We ran BEEF-vdW on Sn₅AlGe₈Te₁₄ (P1, no. 1) (close pair) (remark: doubtful: it includes the strain energy of another functional's geometry) and found that its interaction energy of the pair (negative for attraction) is -0.231 eV.